Simulation summary

DFT-LDA run on yttrium iridium rhodium germanide (Y₂IrRh₃Ge₄) (#115), neutral Ir self-interstitial, simulation box of 30 atoms finished: electronic density of states near the Fermi level (within about 0.4 eV) = 0.451 states/eV per atom